DFT results

Compound & Symmetry & Functional & Result & measured \\
\hline
D022 Al3Ti & I4/mmm, tetragonal & DFT (r2SCAN) & bulk modulus K 116 GPa & bulk modulus = 105.6 GPa (tI8, polycrystal, average of single-crystal constants) \\
thallium osmium tantalum oxide (Tl4Os3TaO12) & C2, monoclinic & r²SCAN+rVV10 & largest site-resolved magnetic moment 1.04 μ_B; μ_0M_s 0.00 T; energy change from FM to the most stable non-FM ordering -194 meV per magnetic atom & - \\
iron aluminum hydride (Fe5AlH4) & P-3m1, trigonal & DFT (r2SCAN) & ρ_calc 6.43 g/cc; energy relative to competing phases 106 meV atom⁻¹; cohesive energy E_c 3.60 eV atom⁻¹; density of states at the Fermi energy 0.40 per eV per atom & - \\
titanium iron copper antimonide (Ti2Fe2CuSb2) & R3m, rhombohedral & DFT (r2SCAN) & magnetic moment 0.0 μB per atom & - \\
lutetium cobalt carbide (LuCoC) & P2_1/c, monoclinic & PBEsol+DMFT at 600 K with a fixed double counting & DMFT magnetic-ion character of the band-edge states (lesser of the two edge values, 0 if there is no gap or a broad band defines it) 0.00 % & - \\
ZrVFe4 intermetallic & F-43m, cubic & DFT (r2SCAN) & V/N 14 A^3/atom & - \\
magnesium cobalt germanide (Mg3Co4Ge3) & I4/mmm, tetragonal & DFT (r2SCAN) & ρ_calc 5.91 g/cc; energy relative to competing phases 8 meV atom⁻¹; cohesive energy E_c 3.75 eV atom⁻¹; density of states at the Fermi energy 0.44 per eV per atom & - \\
strontium germanide (Sr6Ge) & P4/nmm, tetragonal & DFT (r2SCAN) & ρ_calc 2.84 g/cc; cohesive energy E_c 2.33 eV atom⁻¹; density of states at the Fermi energy 0.43 per eV per atom & - \\